Computed values

[LDA] HfO₂:In (Pca2₁, 6.25% cation-site substitution, 1.56% of O sites vacant for charge balance), biaxially strained (+2%) (111) film, single Hf₃₀In₂O₆₃ SQS, coherent polarization reversal by exchange of the polar and nonpolar spacer layers (remark: not checked against measurements; the band's highest image may be no saddle; another path to the same state is lower): energy barrier to polarisation reversal, ΔEb = 100.1 meV per formula unit
[r2SCAN] amorphous In-Zn mixed oxide with a molar In-to-Zn ratio of 1:3, 12 O atoms (those within 4 Å of the defect) at interstitial H (charge -1; as H on metal; nearest metals Zn at 1.6 Å, Zn at 1.7 Å, Zn at 2.8 Å, Zn at 3.1 Å and Zn at 3.2 Å) (remark: not checked against measurements; a learned potential made the glass; usually not the lowest form at this charge; includes a lasting rearrangement of the glass; without the cell's charged background, about 0.2 eV higher per unit of positive charge): mean initial-state ΔEB(O 1s) relative to the same atoms with no defect = -0.06 eV
[DD-PBE0 on HSE06 geometries] low quartz (silicon(IV) oxide), Hf-Zr pair (Hf(Si)–Zr(Si)), charge -1, spin 1/2, about C1 symmetry, nucleus: Zr with 4 O at 1.97 to 2.00 Å, part of the defect and with the most spin (remark: hardly checked against measurements for such a metal; a lower, rearranged state exists; the orbital term is left out, and may be large; the isotropic part lacks core polarization): anisotropic component (A∥ − A_iso)/2 of the ⁹¹Zr hyperfine tensor = -11.4 MHz
[HSE06 on r²SCAN geometries] amorphous Ga-Zn oxide (Ga:Zn = 5:1), O atom (bonded to 3 Ga; 2.00 Å from the defect) at an O vacancy (charge +2; the missing O was bonded to 3 Ga; nearest metals Ga at 2.2 Å, Ga at 2.4 Å, Ga at 2.5 Å, Ga at 2.5 Å and Ga at 2.8 Å) (remark: such values missed their lab check; a learned potential made the glass; includes a lasting rearrangement of the glass): nuclear quadrupole coupling constant C_Q of ¹⁷O = 5.84 MHz
[PBEsol on r²SCAN geometries] Zn on Ni's site in amorphous Ni50Ta50, mean over sites (remark: not checked against measurements; a learned potential made the glass; only 2 sites gave a value): E_sub (vs. bulk Zn and bulk Ni) = 0.59 eV
[r²SCAN+rVV10//rev-vdW-DF2] Si₂H₆* → SiH₃SiH₂* + H* on Rh(111) with 1.3 hfac ligands per nm² preadsorbed, 1.57 nm² cell, hfac: hexafluoroacetylacetonate (remark: the same calculation in rev-vdW-DF2 missed its lab check on clean surfaces' barriers; it may split as it lands; no saddle was found on the path; the slab's lower magnetic state isn't used; further bonds break past the saddle): ΔE_max of the proposed path vs. adsorbed reactant = 0.01 eV
[r²SCAN+rVV10] short-circuited Mo(110)/Hf₀.₅Zr₀.₅O₂(001)/Mo(110) capacitor with a polar Pca2_1 film, 8 cation planes thick, ordered alloy, bcc Mo strained to fit the film, abrupt single-domain model, polarization counted from cubic fluorite, with Mo in place of all the outermost cations and 1 O added for each outermost cation at its top interface, polarized toward the top interface, planes counted from the interface that the polarization points away from (remark: not checked against measurements): out-of-plane polar displacement of cations relative to anions in cation layer 8 = 0.26 Å
[PBE0-D3(BJ)/SMD//B3LYP-D4] aqueous cleavage of the Si-O bond of Si(CH3)2-O in the ring Si(CH3)2O(SiH2O) (a cluster model of a low-k organosilicate) by HF with H3O⁺, associative route in 1 M pre-associated etchant with 3 extra explicit solvent waters (remark: this method missed its lab check; the change with temperature is unreliable): log10 of the Eyring rate constant per bond (s⁻¹) at 80 °C and 1 M preassociated etchant = 5.2
[PBEsol] theta-aluminum(III) oxide (space group C2/m, No. 12), Hf-vacancy pair (Hf(Al)–V(Al)), at the global minimum of its migration energy profile (remark: a rival form or path lies close; not checked against measurements): lowest of the three principal elastic dipole components, charge -2, Fermi level pinned to the VBM (positive = lattice dilation) = 3.8 eV, middle eigenvalue of the elastic dipole tensor, charge state -2, EF at the valence band maximum (positive for lattice expansion) = 11.4 eV, highest principal component of the elastic dipole tensor, P_max (charge state -2, Fermi level at the valence band maximum, positive for expansion of the host) = 20.8 eV
[DD-PBE0 on HSE06 geometries] 4H-carborundum, Be-O pair (Be(Si)–Oᵢ), 4H polytype, charge -1, spin 1/2, on the quasi-cubic site of Si, about Cs symmetry, nucleus: Be with 1 O at 1.78 Å and 3 C at 1.82 to 1.92 Å, part of the defect, 2.47 Å from the atom with the most spin: isotropic hyperfine coupling constant for ⁹Be = -1.32 MHz, ⁹Be anisotropic hyperfine parameter b (A∥ = a + 2b) = -0.62 MHz, e²qQ/h (⁹Be) = 1.38 MHz, net spin within the atom's Voronoi cell = 0.005 electrons
[HSE06 on r²SCAN geometries] amorphous InGaZnO_x (In/Ga/Zn molar ratio 1/1/4), O atom (of a hydroxyl; neighbours Zn at 2.07 Å (which has 5 O), In at 2.25 Å (4 O), In at 2.27 Å (6 O); H at 0.984 Å; 0.98 Å from the defect) at an O vacancy holding two H (charge +2; as one H on metal and a hydroxyl; the missing O was bonded to 2 In and 2 Zn; nearest metals In at 1.9 Å, Zn at 2.1 Å, Zn at 2.2 Å, Ga at 3.1 Å and In at 3.2 Å) (remark: such values missed their lab check; a learned potential made the glass): nuclear quadrupole coupling constant C_Q of ¹⁷O = -4.59 MHz, EFG asymmetry parameter η = 0.65
[HISS] MgO (space group Fm-3m), Au on Mg's site, net spin 2 μB at charge +1 and 1 μB at charge 0 (remark: the spin is unsure; such values missed their lab check): PL FWHM (0 K, hole capture, initial charge 0) = 0.69 eV
[r²SCAN with HSE06 band edges] ordered Mg₀.₅Zn₀.₅O (space group Pmc2₁, No. 26), Ag in an interstitial position (Agᵢ), ordered alloy, under the most favorable growth conditions for the defect, Δμ_Ag = 0 eV relative to the elemental phase (remark: a lower state may be missing; the defect may not keep this charge in a larger cell; an unsure finite-size correction; not checked against measurements): E_form at the VBM (q = +3) = 1.02 eV
[r2SCAN] tungsten silicide (space group I4/mmm, No. 139), Ca substitutional on W (Ca(W)) (remark: not checked against measurements; may not be converged with the cell's size): defect formation energy of dissolved Ca, chemical potentials fixed by bulk Ca and bulk W = 4.12 eV
[transition-state theory on rev-vdW-DF2//r²SCAN+rVV10] Ge(110), with one H on each top Ge atom, etch step (*Ge)(*GeH)Ge(OH)2 + H2O(g) → (*GeH)Ge(OH)3 + *GeH (H2O breaking the Ge-Ge back bond; once the site has reacted with 1 H2O), 1.36 nm² cell (remark: r2SCAN+rVV10 missed its lab check on barriers): log10 of the forward rate per vacant site (s⁻¹) from the gas at a reactant partial pressure of 1 Torr and 25 °C = -6.4, log10 of the forward rate per vacant site (s⁻¹) from the gas at a reactant partial pressure of 1 Torr and 250 °C = -2.4, log10 of the forward rate per vacant site (s⁻¹) from the gas at a reactant partial pressure of 1 Torr and 600 °C = -0.1, decadic logarithm of the barrier-crossing rate constant in s⁻¹ from the adsorbed state at 25 °C = -2.7, decadic logarithm of the barrier-crossing rate constant in s⁻¹ from the adsorbed state at 250 °C = 4.0, decadic logarithm of the barrier-crossing rate constant in s⁻¹ from the adsorbed state at 600 °C = 7.6
[r2SCAN] amorphous In-Ga mixed oxide with a molar In-to-Ga ratio of 2:1, O atom (bonded to 4 In; 2.93 Å from the defect) at interstitial H (charge -1; as H on metal; nearest metals In at 1.8 Å, In at 1.9 Å, In at 2.9 Å, In at 3.0 Å and Ga at 3.7 Å) (remark: such values missed their lab check; a learned potential made the glass; usually not the lowest form at this charge; the sign means little, as η is near 1): nuclear quadrupole coupling constant C_Q of ¹⁷O = -1.67 MHz, EFG asymmetry parameter η = 0.94